Computed values

| Formula | Space group | System | Functional | Remark | Result |
|---|---|---|---|---|---|
| vacuum-separated Hf0.5Zr0.5O2 (001) slab containing 6 cation planes and constructed from the antipolar orthorhombic structure (space group Pbca) | - | indexed on a 10.0 × 5.2 × 5.1 Å cell, Hf and Zr in alternate planes, bare, doped with 1 Ge for Hf per 53 Å² cell, dopants in the middle layers | r2SCAN+rVV10 | not checked against measurements | Ge doping energy ΔE with uptake of GeO2 (rutile) and release of HfO2 (monoclinic) 1.101 eV per Ge; absolute difference in vacuum-level step between the doped and undoped films 0.11 eV |
| wurtzite AlN | P63mc | Pd on Al's site, charge -3, no free-carrier scattering, 1e20 defects/cm³, averaged over directions | HSE06 (partly with r2SCAN force constants) + T-matrix and Boltzmann transport | the same calculation in r2SCAN missed its lab check on dopants that give free carriers; the defect's scattering is probably a little low; from a small supercell, whose images affect the defect strongly; rough, as an atom is too loosely held to be harmonic | κph at T = 200 K 120 W/(m K); κph at T = 400 K 84.4 W/(m K); κph at T = 600 K 65.3 W/(m K) |
| a shorted capacitor of wurtzite Al0.67Sc0.33N (0001) between Mo(110) electrodes | - | 8 cation planes thick, ordered alloy with zigzag chains of the rarer cation, bcc Mo strained to fit the film, abrupt single-domain model, with Ru in place of the metal of the electrode's first plane at its top interface, polarized away from the top interface | r2SCAN+rVV10 | not checked against measurements; an electrode reconstructed | ΔSBH_n (top interface, relative to unmodified) 0.53 eV |
| GaN | - | Ni interstitial (Ni_{i}), charge 0, atom: N with 1 Ni at 1.87 Å and 3 Ga at 1.88 to 1.96 Å, 1.9 Å from the defect | r²SCAN | - | ground-state Bader charge of N -1.53 e; defect-induced change in the Bader charge on nitrogen 0.08 e |
| the reaction Rh(C2H4)2(acac)* + O* → Rh(CH3C(O)CHC(CH2)O)(C2H4)2* + OH* on Rh(111) precovered with 7.6 O per nm² | - | 1.57 nm² cell, acac: acetylacetonate | optB88-vdW//rev-vdW-DF2 | the same calculation in rev-vdW-DF2 missed its lab check on clean surfaces' barriers; the layer has a lower arrangement that the search missed; the layer rearranges into a higher form than its reference, and a lower one may exist; the search may have missed a lower arrangement of the layer; it binds differently on the clean surface; the clean surface's cell may differ in width | transition-state destabilization relative to the clean surface, both energies referenced to the gas (positive = less stable) 1.87 eV |
| 4H-SiC(0001), with one OH on each top Si atom | - | ordered monolayer of the silanetriol C2H8O3Si (O-H* + R-Si(OH)3 → O-Si(OH)2R* + H2O, R = ethyl) | optB88-vdW on rev-vdW-DF2 geometries | not checked against measurements; on the hexagonally stacked one of this polytype's two terraces; the silanes aren't cross-linked; a small difference, which magnifies errors | ΔE per added molecule (3.49 → 4.07 molecules/nm², ΔE < 0 favorable) 0.3 eV; ΔE per added molecule (4.07 → 4.88 molecules/nm², ΔE < 0 favorable) 2.4 eV |
| the reactant complex of the gas-phase ligand exchange TiH3Cl + SiH4 → TiH4 + SiH3Cl | - | singlet | PBE0-D3(BJ)//ωB97X-D3(BJ) | not checked against measurements | ΔH(298 K) relative to separated reactants -45.6 kJ/mol |
| the reaction Ir(C2H4)2Cp(g) + 16/5 N2H4(g) → Ir(s) + 32/5 HCN(g) + 9/2 H2(g) + 13/5 CH4(g) | - | - | ωB97M-V with measured sublimation enthalpies | this method missed its lab check | ΔHr at 298 K 1.96 eV |
| Ga-Zn-O in the amorphous phase (Ga:Zn at. ratio 2:1) | - | O atom (bonded to 1 Ga and 3 Zn; 3.96 Å from the defect) at interstitial H (charge -1; as a hydroxyl; nearest metals Zn at 2.3 Å, Ga at 2.4 Å, Ga at 2.5 Å, Ga at 2.7 Å and Ga at 2.8 Å) | r²SCAN | not checked against measurements; a learned potential made the glass; metals trap two of the electrons; includes a lasting rearrangement of the glass; without the cell's charged background, about 0.2 eV higher per unit of positive charge; with the core hole its sign may differ | O 1s BE shift (initial state only) vs. mean O BE of the defect-free film 0.21 eV; initial-state oxygen 1s core-electron binding energy minus that of the same atom without the defect 0.02 eV |
| Zn/Ti co-substituted AlN in the layered hexagonal phase, kept flat, with cation-site fractions of 16.7% and 16.7%, respectively | - | εxx = εyy = +3% referred to the wurtzite phase's (0001) plane, one SQS realization, Al32Zn8Ti8N48 | r2SCAN+rVV10 | not checked against measurements | energy relative to the wz film 141.9 meV per formula unit |
| HfZrO4 | Pc | Al on Zr's site next to Ta on Hf's site, polar orthorhombic phase, Hf and Zr in alternate (001) planes, charge -1, spin 1/2, about C1 symmetry, nucleus: Hf with 7 O at 2.09 to 2.32 Å, 3.42 Å from the atom with the most spin | r2SCAN on HSE06 geometries | hardly checked against measurements for such a metal; the isotropic part lacks core polarization | isotropic hyperfine coupling constant of ¹⁷⁷Hf 7.33 MHz; ¹⁷⁷Hf anisotropic hyperfine parameter b (A∥ = a + 2b) -0.52 MHz |
| surface reaction CO(ads) → C(ads) + O(ads) on Si-terminated TaSi2(10-12) with 15.7 Si per nm² preadsorbed | - | periodic surface cell of 1.53 square nanometres | harmonic transition-state theory on r2SCAN+rVV10//rev-vdW-DF2 | the same calculation in rev-vdW-DF2 missed its lab check on clean surfaces' barriers; the layer has a lower arrangement that the search missed; the saddle has no imaginary mode on a rigid slab; the surface itself rearranges; the layer is metastable | log10 γ at 300 °C, γ = reaction probability per gas-surface collision -0.7 |